[r2SCAN] InGaZnO₄ with an amorphous structure, In atom (bonded to 6 O at 2.12 to 2.42 Å), no defects, quench #3 (remark: such values missed their lab check, which had only other elements; a learned potential made the glass): ¹¹⁵In quadrupolar coupling constant C_Q = 92 MHz, asymmetry parameter η of the electric field gradient tensor = 0.75